Calculated properties

formula & symmetry & system & theory & remark & E$_{form}$ [eV] \\
\hline
Ag3As & P63/mmc & neutral Ag interstitial, 24-atom cell, Ag-rich & DFT-r2SCAN & - & 1.29 \\
Zr3CN & R-3 & neutral C-on-N antisite, 30-atom cell, from the pure elements & DFT-PBE & doubtful: it includes the strain energy of another functional's geometry & 1.91 \\
Sn2Si3C5 & R3m & neutral C-on-Si antisite (site 2 of 3), 30-atom cell, from the pure elements & PET-OMat-S (machine-learned potential) & - & 4.58 \\
GaAl4P3As2 & Cm & neutral P-on-As antisite (next to 1 Al and 3 Ga), 30-atom cell, from the pure elements & DFT-r2SCAN & doubtful: it includes the strain energy of another functional's geometry & -0.18 \\
monoclinic In$_2$Ga$_2$AlAs$_5$ & Cm & neutral Al-on-In antisite defect (AlIn) (site 2 of 2), vs. pure elements, 30 atoms/cell & PBE+D3(BJ) & doubtful: it includes the strain energy of another functional's geometry & -0.51 \\
WSeTe & - & neutral Te-site vacancy (VTe) in a sheet, vs. pure elements, 36 atoms/cell & PET-MAD-S 1.6 (machine-learned potential) & - & 2.22 \\
SrGa2H2 & P-3m1 & neutral Sr vacancy, 40-atom cell, from the pure elements & MACE-MPA-0 (machine-learned potential) & - & 2.76 \\
trigonal B$_3$P$_2$Sb & P3m1 & neutral P-site vacancy (VP) (site 1 of 2), vs. pure elements, 24 atoms/cell & PBE+D3(BJ) & doubtful: it includes the strain energy of another functional's geometry & 4.57 \\
cubic Pa$_3$Sb$_4$ & I$\bar{4}$3d & neutral native Pa interstitial (Pa$_{i}$), 28-atom host supercell, Sb-rich regime & DFT-r2SCAN & - & 5.07 \\
trigonal TiSnSe$_4$ & P$\bar{3}$m1 & neutral Sn-on-Ti antisite defect (SnTi), vs. pure elements, 24 atoms/cell & PBE+D3(BJ) & - & 2.45 \\
cubic TaV$_4$Mo & F$\bar{4}$3m & neutral Ta-site vacancy (v$_{Ta}$), vs. pure elements, 24 atoms/cell & DFT-PBEsol & - & 6.20 \\
Ge3Si5 & C2/c & neutral Ge vacancy (next to 1 Ge and 3 Si), 32-atom cell, Si-rich & PET-OMat-S (machine-learned potential) & - & 3.36 \\
cubic Ni$_2$Si & Fm$\bar{3}$m & neutral Si-site vacancy (VSi), 24-atom host supercell, Ni-rich regime & SevenNet-l3i5 (machine-learned potential) & - & 1.35 \\
Al₂GaInN₄ & P222₁, no. 17 & neutral Al vacancy (V_Al) (site 2 of 2), supercell size: 32 atoms, reference: pure elements & DFT-PBE & - & 8.83 \\
monoclinic Nb$_4$CN$_3$ & Cm & neutral N-site vacancy (VN) (site 3 of 3), vs. pure elements, 24 atoms/cell & DFT-PBE & - & 3.73 \\
monoclinic Si$_5$C$_2$Ge$_3$ & Cm & neutral Ge-site vacancy (VGe) (site 2 of 3), vs. pure elements, 30 atoms/cell & SevenNet-l3i5 (machine-learned potential) & doubtful: it relaxed to a cell whose proportions differ from the given one's by over 8% & 0.84 \\